Compound; Symmetry; Theory; Result
KLaNaNbO5; P4/nmm, No. 129; r2SCAN; "u_rms,∥c(Nb, 298 K) 0.068 Å; u_rms,⊥c(Nb, 298 K) 0.072 Å; u_rms,∥c(O, 298 K) 0.113 Å; u_rms,⊥c(O, 298 K) 0.094 Å"
Be2O10P3Rb; C2/c, No. 15; r2SCAN; "rms displacement of P along the a axis at 298 K 0.084 Å; r.m.s. amplitude of vibration of phosphorus parallel to the b axis at 298 K 0.083 Å; u_rms,∥c(P, 298 K) 0.087 Å; rms displacement of O along the a axis at 298 K 0.107 Å; r.m.s. amplitude of vibration of oxygen parallel to the b axis at 298 K 0.104 Å; u_rms,∥c(O, 298 K) 0.108 Å"
Cu4NiS7Si2; P1, No. 1; r2SCAN; "rms displacement of Cu along the a axis at 298 K 0.115 Å; r.m.s. amplitude of vibration of copper parallel to the b axis at 298 K 0.116 Å; u_rms,∥c(Cu, 298 K) 0.115 Å; rms displacement of Ni along the a axis at 298 K 0.093 Å; r.m.s. amplitude of vibration of nickel parallel to the b axis at 298 K 0.101 Å; u_rms,∥c(Ni, 298 K) 0.093 Å"
Al2Se3; P3m1, No. 156; r2SCAN+rVV10; "u_rms,∥c(Al, 298 K) 0.118 Å; u_rms,⊥c(Al, 298 K) 0.097 Å; u_rms,∥c(Se, 298 K) 0.105 Å; u_rms,⊥c(Se, 298 K) 0.093 Å"
FeGe2LiO6; C2/c, No. 15; r2SCAN+U; "rms displacement of Ge along the a axis at 298 K 0.068 Å; r.m.s. amplitude of vibration of germanium parallel to the b axis at 298 K 0.072 Å; u_rms,∥c(Ge, 298 K) 0.073 Å; rms displacement of O along the a axis at 298 K 0.083 Å; r.m.s. amplitude of vibration of oxygen parallel to the b axis at 298 K 0.086 Å; u_rms,∥c(O, 298 K) 0.083 Å"
monoclinic LiO2Y; -; r2SCAN; "rms displacement of Li along the a axis at 298 K 0.146 Å; r.m.s. amplitude of vibration of lithium parallel to the b axis at 298 K 0.101 Å; u_rms,∥c(Li, 298 K) 0.168 Å; rms displacement of Y along the a axis at 298 K 0.068 Å; r.m.s. amplitude of vibration of yttrium parallel to the b axis at 298 K 0.067 Å; u_rms,∥c(Y, 298 K) 0.067 Å"
CaLa2O6Pt; P21/c, No. 14; r2SCAN; "rms displacement of Ca along the a axis at 298 K 0.073 Å; r.m.s. amplitude of vibration of calcium parallel to the b axis at 298 K 0.071 Å; u_rms,∥c(Ca, 298 K) 0.075 Å; rms displacement of La along the a axis at 298 K 0.079 Å; r.m.s. amplitude of vibration of lanthanum parallel to the b axis at 298 K 0.074 Å; u_rms,∥c(La, 298 K) 0.080 Å"
LaScTe3; Pnma, No. 62; r2SCAN+rVV10; "rms displacement of Te along the a axis at 298 K 0.104 Å; r.m.s. amplitude of vibration of tellurium parallel to the b axis at 298 K 0.108 Å; u_rms,∥c(Te, 298 K) 0.114 Å"
GdGeKS4; P21, No. 4; r2SCAN+rVV10; "rms displacement of Ge along the a axis at 298 K 0.093 Å; r.m.s. amplitude of vibration of germanium parallel to the b axis at 298 K 0.101 Å; u_rms,∥c(Ge, 298 K) 0.108 Å; rms displacement of S along the a axis at 298 K 0.109 Å; r.m.s. amplitude of vibration of sulfur parallel to the b axis at 298 K 0.123 Å; u_rms,∥c(S, 298 K) 0.116 Å"
NaPPdS4; I4/mcm, No. 140; r2SCAN; "u_rms,∥c(S, 298 K) 0.104 Å; u_rms,⊥c(S, 298 K) 0.155 Å"
GeLi8O6; P63cm, No. 185; r2SCAN; "u_rms,∥c(Li, 298 K) 0.102 Å; u_rms,⊥c(Li, 298 K) 0.103 Å; u_rms,∥c(Ge, 298 K) 0.064 Å; u_rms,⊥c(Ge, 298 K) 0.065 Å; u_rms,∥c(O, 298 K) 0.080 Å; u_rms,⊥c(O, 298 K) 0.081 Å"
petedunnite (CaO6Si2Zn); -; r2SCAN; "rms displacement of Si along the a axis at 298 K 0.062 Å; r.m.s. amplitude of vibration of silicon parallel to the b axis at 298 K 0.067 Å; u_rms,∥c(Si, 298 K) 0.061 Å; rms displacement of O along the a axis at 298 K 0.081 Å; r.m.s. amplitude of vibration of oxygen parallel to the b axis at 298 K 0.085 Å; u_rms,∥c(O, 298 K) 0.079 Å"
Rb2S5Th2; Cmce, No. 64; r2SCAN+rVV10; "rms displacement of Rb along the a axis at 298 K 0.108 Å; r.m.s. amplitude of vibration of rubidium parallel to the b axis at 298 K 0.143 Å; u_rms,∥c(Rb, 298 K) 0.142 Å; rms displacement of Th along the a axis at 298 K 0.099 Å; r.m.s. amplitude of vibration of thorium parallel to the b axis at 298 K 0.083 Å; u_rms,∥c(Th, 298 K) 0.082 Å"
La2NiO6Zn; R-3, No. 148; r2SCAN+U; "u_rms,∥c(La, 298 K) 0.072 Å; u_rms,⊥c(La, 298 K) 0.074 Å; u_rms,∥c(Zn, 298 K) 0.067 Å; u_rms,⊥c(Zn, 298 K) 0.067 Å; u_rms,∥c(Ni, 298 K) 0.054 Å; u_rms,⊥c(Ni, 298 K) 0.054 Å"
N2O6Pt; P21/c, No. 14; r2SCAN+rVV10; "rms displacement of O along the a axis at 298 K 0.127 Å; r.m.s. amplitude of vibration of oxygen parallel to the b axis at 298 K 0.128 Å; u_rms,∥c(O, 298 K) 0.111 Å"
NP-LaPtSn; -; r2SCAN; "rms displacement of La along the a axis at 298 K 0.089 Å; r.m.s. amplitude of vibration of lanthanum parallel to the b axis at 298 K 0.099 Å; u_rms,∥c(La, 298 K) 0.094 Å; rms displacement of Pt along the a axis at 298 K 0.107 Å; r.m.s. amplitude of vibration of platinum parallel to the b axis at 298 K 0.089 Å; u_rms,∥c(Pt, 298 K) 0.092 Å"
Cr3O4; I41/amd, No. 141; r2SCAN+U; "u_rms,∥c(Cr, 298 K) 0.087 Å; u_rms,⊥c(Cr, 298 K) 0.060 Å; u_rms,∥c(O, 298 K) 0.073 Å; u_rms,⊥c(O, 298 K) 0.067 Å"
BaO7Si2Zr; P21/c, No. 14; r2SCAN; "rms displacement of Ba along the a axis at 298 K 0.087 Å; r.m.s. amplitude of vibration of barium parallel to the b axis at 298 K 0.092 Å; u_rms,∥c(Ba, 298 K) 0.087 Å; rms displacement of Zr along the a axis at 298 K 0.063 Å; r.m.s. amplitude of vibration of zirconium parallel to the b axis at 298 K 0.063 Å; u_rms,∥c(Zr, 298 K) 0.064 Å"
monoclinic NbO4Tb; -; r2SCAN; "rms displacement of Tb along the a axis at 298 K 0.066 Å; r.m.s. amplitude of vibration of terbium parallel to the b axis at 298 K 0.064 Å; u_rms,∥c(Tb, 298 K) 0.067 Å; rms displacement of Nb along the a axis at 298 K 0.063 Å; r.m.s. amplitude of vibration of niobium parallel to the b axis at 298 K 0.069 Å; u_rms,∥c(Nb, 298 K) 0.059 Å"
tetragonal NbO5P; -; r2SCAN; "u_rms,∥c(Nb, 298 K) 0.060 Å; u_rms,⊥c(Nb, 298 K) 0.059 Å; u_rms,∥c(P, 298 K) 0.074 Å; u_rms,⊥c(P, 298 K) 0.060 Å; u_rms,∥c(O, 298 K) 0.092 Å; u_rms,⊥c(O, 298 K) 0.094 Å"
α-Cs2MoO4; Pnma; r2SCAN; "rms displacement of Cs along the a axis at 298 K 0.148 Å; r.m.s. amplitude of vibration of cesium parallel to the b axis at 298 K 0.180 Å; u_rms,∥c(Cs, 298 K) 0.168 Å; rms displacement of Mo along the a axis at 298 K 0.125 Å; r.m.s. amplitude of vibration of molybdenum parallel to the b axis at 298 K 0.143 Å; u_rms,∥c(Mo, 298 K) 0.131 Å"
C2N2PbS2; C2/c, No. 15; r2SCAN+rVV10; "rms displacement of N along the a axis at 298 K 0.164 Å; r.m.s. amplitude of vibration of nitrogen parallel to the b axis at 298 K 0.152 Å; u_rms,∥c(N, 298 K) 0.138 Å; rms displacement of S along the a axis at 298 K 0.133 Å; r.m.s. amplitude of vibration of sulfur parallel to the b axis at 298 K 0.155 Å; u_rms,∥c(S, 298 K) 0.213 Å"
3R-AgCrO2; -; r2SCAN+U; "u_rms,∥c(Ag, 298 K) 0.068 Å; u_rms,⊥c(Ag, 298 K) 0.096 Å; u_rms,∥c(Cr, 298 K) 0.068 Å; u_rms,⊥c(Cr, 298 K) 0.057 Å; u_rms,∥c(O, 298 K) 0.072 Å; u_rms,⊥c(O, 298 K) 0.071 Å"
C6H6Li2O6; C2/m, No. 12; r2SCAN+rVV10; "rms displacement of C along the a axis at 298 K 0.099 Å; r.m.s. amplitude of vibration of carbon parallel to the b axis at 298 K 0.134 Å; u_rms,∥c(C, 298 K) 0.091 Å; rms displacement of O along the a axis at 298 K 0.114 Å; r.m.s. amplitude of vibration of oxygen parallel to the b axis at 298 K 0.158 Å; u_rms,∥c(O, 298 K) 0.119 Å"
B2BaIr2; I4/mmm, No. 139; r2SCAN; "u_rms,∥c(Ba, 298 K) 0.082 Å; u_rms,⊥c(Ba, 298 K) 0.096 Å; u_rms,∥c(Ir, 298 K) 0.077 Å; u_rms,⊥c(Ir, 298 K) 0.051 Å; u_rms,∥c(B, 298 K) 0.099 Å; u_rms,⊥c(B, 298 K) 0.069 Å"
LiO6SbSr3; R-3c, No. 167; r2SCAN; "u_rms,∥c(O, 298 K) 0.100 Å; u_rms,⊥c(O, 298 K) 0.096 Å"
perovskite O3RhTb; -; r2SCAN; "rms displacement of O along the a axis at 298 K 0.073 Å; r.m.s. amplitude of vibration of oxygen parallel to the b axis at 298 K 0.083 Å; u_rms,∥c(O, 298 K) 0.076 Å"
TaV2O6; Amm2; r2SCAN+U; "rms displacement of Ta along the a axis at 298 K 0.059 Å; r.m.s. amplitude of vibration of tantalum parallel to the b axis at 298 K 0.064 Å; u_rms,∥c(Ta, 298 K) 0.057 Å; rms displacement of V along the a axis at 298 K 0.056 Å; r.m.s. amplitude of vibration of vanadium parallel to the b axis at 298 K 0.062 Å; u_rms,∥c(V, 298 K) 0.061 Å"
Cs2HPO4·2H2O; P21/c; r2SCAN; "rms displacement of P along the a axis at 298 K 0.133 Å; r.m.s. amplitude of vibration of phosphorus parallel to the b axis at 298 K 0.126 Å; u_rms,∥c(P, 298 K) 0.136 Å; rms displacement of O along the a axis at 298 K 0.166 Å; r.m.s. amplitude of vibration of oxygen parallel to the b axis at 298 K 0.165 Å; u_rms,∥c(O, 298 K) 0.182 Å"
MnNi2O6Sn; R3, No. 146; r2SCAN+U; "u_rms,∥c(O, 298 K) 0.071 Å; u_rms,⊥c(O, 298 K) 0.066 Å"
ThCr2Si2-type Co2Si2Sr; I4/mmm, No. 139; r2SCAN; "u_rms,∥c(Sr, 298 K) 0.080 Å; u_rms,⊥c(Sr, 298 K) 0.079 Å; u_rms,∥c(Co, 298 K) 0.084 Å; u_rms,⊥c(Co, 298 K) 0.063 Å; u_rms,∥c(Si, 298 K) 0.099 Å; u_rms,⊥c(Si, 298 K) 0.068 Å"
BNaO3Sr; P21/c, No. 14; r2SCAN; "rms displacement of B along the a axis at 298 K 0.077 Å; r.m.s. amplitude of vibration of boron parallel to the b axis at 298 K 0.080 Å; u_rms,∥c(B, 298 K) 0.078 Å; rms displacement of O along the a axis at 298 K 0.092 Å; r.m.s. amplitude of vibration of oxygen parallel to the b axis at 298 K 0.095 Å; u_rms,∥c(O, 298 K) 0.111 Å"